Task: estimate the r²SCAN result for a Ga atom (bonded to 5 O; 3.36 Å from the defect) at an O vacancy (charge +2; the missing O was bonded to 2 Ga and 1 Zn; nearest metals Ga at 2.1 Å, Ga at 2.7 Å, Zn at 2.7 Å, Ga at 3.4 Å and Zn at 3.9 Å) in a-InGaZnO4 (cooling rate 270 K/ps) (remark: not checked against measurements; a learned potential made the glass; without the cell's charged background, about 0.2 eV higher per unit of positive charge; with the core hole its sign may differ).
Answer: initial-state Ga 1s binding-energy shift (relative to its element's mean in the defect-free film) 0.18 eV and initial-state Ga 1s binding-energy shift (relative to the same atom without the defect) 0.33 eV